First-principles data

1. Ru(cyclo[C(CH2CH2)CHCHCHCH]) adsorbed on Al/Ru-terminated RuAl(110): rev-vdW-DF2 q_ads (Bader) -0.65 e, ΔΦ_ads at an area of 1.01 nm² per adsorbate -1.01 eV, harmonic ν_max of the adsorbate 3157 1/cm
2. SiH3SiH2 adsorbed on Si-terminated Mo3Si(110) precovered with 4.4 Cl per nm², 1.35 nm² cell: rev-vdW-DF2 (remark: the layer rearranges into a higher form than its reference, and a lower one may exist; an adsorbate has partly split; an adsorbed state may be short-lived) q_ads (Bader) -0.32 e, adsorption-induced work function change 0.06 eV, harmonic ν_max of the adsorbate 2160 1/cm
3. CHCHN adsorbed on Co/Si-terminated CoSi2(110): rev-vdW-DF2 q_ads (Bader) -1.88 e, ΔΦ_ads at an area of 1.21 nm² per adsorbate -0.30 eV, harmonic ν_max of the adsorbate 2982 1/cm
4. atomic Cl adsorbed on Si-terminated NiSi2(111) precovered with 1.7 PF3 per nm², 1.15 nm² cell: rev-vdW-DF2 (remark: an adsorbed state may be short-lived) q_ads (Bader) -0.73 e, adsorption-induced work function change 0.19 eV, harmonic ν_max of the adsorbate 306 1/cm
5. CH3O adsorbed on a Ru(10-15) slab already carrying 2.4 Me-amd per nm², 1.69 nm² cell, Me-amd: N,N'-dimethylacetamidinate: rev-vdW-DF2 q_ads (Bader) -0.56 e, adsorption-induced work function change 0.02 eV, harmonic ν_max of the adsorbate 2916 1/cm
6. Al(N(CH3)3) adsorbed on Al-terminated Ni2Al3(10-11): rev-vdW-DF2 q_ads (Bader) -0.06 e, ΔΦ_ads at an area of 1.21 nm² per adsorbate -1.26 eV, harmonic ν_max of the adsorbate 3037 1/cm
7. adsorbed MoF5 on Mo(110) with preadsorbed O at 10.7 atoms/nm², 1.12 nm² surface supercell: rev-vdW-DF2 (remark: the layer rearranges into a higher form than its reference, and a lower one may exist; an adsorbed state may be short-lived; it may split as it lands; the layer has a lower arrangement that the search missed) q_ads (Bader) -0.69 e, adsorption-induced work function change 0.45 eV, harmonic ν_max of the adsorbate 692 1/cm
8. SiH2Cl2 on AlN(0001), top Al atoms three-quarters OH-terminated and one-quarter H2O-terminated, molecularly adsorbed at 1.00 per nm²: r2SCAN+rVV10 (remark: the slab has an unscreened polarization field; the surface is metastable, as it has a lower form; at best metastable, as a reacted form is lower in r2SCAN+rVV10; a bond of the surface opens) adsorbate net charge from Bader analysis 0.08 e, VL shift upon adsorption 1.11 eV
9. SiHI2 adsorbed at 2.9 CH2CHCH2 nm⁻² precoverage on the Ni-terminated δ-Ni2Si(100) surface (axes b<a<c), 1.05 nm² surface supercell: rev-vdW-DF2 (remark: the layer rearranges into a higher form than its reference, and a lower one may exist) q_ads (Bader) -0.04 e, adsorption-induced work function change 0.30 eV, harmonic ν_max of the adsorbate 2201 1/cm
10. AlCl2 on the Al-terminated (100) surface of NiAl: rev-vdW-DF2 q_ads (Bader) -0.85 e, ΔΦ_ads at an area of 1.0 nm² per adsorbate 0.76 eV, harmonic ν_max of the adsorbate 511 1/cm
11. Rh(CH3)(CO)2 adsorbate on Rh(100): rev-vdW-DF2 q_ads (Bader) -0.39 e, ΔΦ_ads at an area of 1.16 nm² per adsorbate 0.12 eV, harmonic ν_max of the adsorbate 2994 1/cm
12. atomic I adsorbed on Si-terminated tetragonal MoSi2(112) precovered with 8.1 Cl per nm², 1.24 nm² cell: rev-vdW-DF2 (remark: the surface itself rearranges; the layer rearranges into a higher form than its reference, and a lower one may exist; the layer has a lower arrangement that the search missed; may include a further rebuilding of the surface) q_ads (Bader) -0.37 e, adsorption-induced work function change -0.15 eV, harmonic ν_max of the adsorbate 136 1/cm